{"formula": "Ti2ZnBr4", "sg": "C2/m", "xc": "r2SCAN+rVV10", "calculated density [g/cc]": 4.205, "average nearest-neighbor distance [Å]": 2.711, "a [Å]": 18.21, "length of lattice vector b [Å]": 3.388, "lattice parameter c [Å]": 6.158, "β (conventional cell) [degrees]": 92.13}
{"formula": "VFe3", "sg": "I4/mmm", "xc": "r2SCAN meta-GGA", "remark": "doubtful", "calculated density [g/cc]": 7.446, "average nearest-neighbor distance [Å]": 2.441, "a [Å]": 3.452, "lattice parameter c [Å]": 8.177, "⟨d⟩ from the Fe site to its 12 NNs [Å]": 2.597}
{"formula": "CaInSn4", "sg": "Immm", "xc": "r2SCAN meta-GGA", "calculated density [g/cc]": 6.218, "average nearest-neighbor distance [Å]": 3.100, "a [Å]": 4.514, "length of lattice vector b [Å]": 6.876, "lattice parameter c [Å]": 10.84, "⟨d⟩ from the Ca site to its 14 NNs [Å]": 3.597}
{"formula": "NbHf₃CN₃", "sg": "#38", "xc": "r2SCAN meta-GGA", "calculated density [g/cc]": 12.20, "average nearest-neighbor distance [Å]": 2.232, "a [Å]": 3.199, "length of lattice vector b [Å]": 6.410, "lattice parameter c [Å]": 9.060, "⟨d⟩ from the Hf site to its 6 NNs [Å]": 2.258}
{"formula": "Co₈BC₃", "sg": "#12", "case": "spins alternating (010) planes", "xc": "DFT (PBEsol)", "calculated density [g/cc]": 8.080, "average nearest-neighbor distance [Å]": 1.878}
{"formula": "La4Al2O", "sg": "I4/mmm", "xc": "r2SCAN meta-GGA", "calculated density [g/cc]": 5.138, "average nearest-neighbor distance [Å]": 2.808, "a [Å]": 4.901, "lattice parameter c [Å]": 16.84, "⟨d⟩ from the Al site to its 9 NNs [Å]": 3.409}
{"formula": "RhHfP", "sg": "#62", "xc": "r2SCAN meta-GGA", "calculated density [g/cc]": 11.57, "average nearest-neighbor distance [Å]": 2.502, "a [Å]": 6.452, "length of lattice vector b [Å]": 3.768, "lattice parameter c [Å]": 7.377, "⟨d⟩ from the Hf site to its 15 NNs [Å]": 2.969}
{"formula": "AsNO", "sg": "#9", "xc": "HSE06 hybrid DFT", "calculated density [g/cc]": 3.816, "average nearest-neighbor distance [Å]": 1.732, "a [Å]": 7.057, "length of lattice vector b [Å]": 7.091, "lattice parameter c [Å]": 4.935, "β (conventional cell) [degrees]": 132.3}